| Formula | Space group | Method | Result |
|---|---|---|---|
| FeCoGa2 | I4/mmm | DFT-r2SCAN | avg. Bader charge (Fe) 0.01 e; avg. Bader charge (Co) -0.35 e; avg. Bader charge (Ga) 0.17 e |
| Pd9Cu2Zn | P4/mmm | DFT-r2SCAN | avg. Bader charge (Pd) -0.14 e; avg. Bader charge (Cu) 0.31 e; avg. Bader charge (Zn) 0.59 e |
| AcOBr | P4/nmm | DFT-r2SCAN | avg. Bader charge (Ac) 2.23 e; avg. Bader charge (O) -1.45 e; avg. Bader charge (Br) -0.79 e |
| ScFe2BP | I4mm | DFT-r2SCAN | avg. Bader charge (Sc) 1.61 e; avg. Bader charge (Fe) 0.24 e; avg. Bader charge (B) -0.71 e; avg. Bader charge (P) -1.38 e |